DFT results

PBEsol run on BIn4Sb5 [R3m] finished: lowest zone-center optical phonon frequency (negative if imaginary) = 24.68 cm^-1
rVV10 run on Mg2Al2Te4Se [P-3m1], +1% uniaxial strain along [1-100] finished: lowest zone-center optical phonon frequency (negative if imaginary) = 27.48 cm^-1